Computed values

We ran r2SCAN meta-GGA on NiK4P2S8 in P-1 and found that its calculated direct band gap is 1.547 eV.
We ran r2SCAN meta-GGA on Ni2LaP2 in I4/mmm (+2% biaxial strain in (001), no Poisson relaxation) and found that its ⟨dNN⟩ is 2.482 angstrom, its shortest La–X distance (X in the first shell) is 3.165 angstrom and its first-shell La bond distance (max.) is 3.171 angstrom.
When CuAgCaSi2 in I-4m2 (4.5 GPa) is calculated with AM05, the electronic density of states near the Fermi level (within about 0.2 eV) is 0.269 states/eV per atom.
When B7P2Bi3Sb2 in R3m (5 GPa) is calculated with r2SCAN meta-GGA, the lowest Γ-point phonon frequency excluding acoustic modes (imaginary reported as negative) is 42.84 1/cm.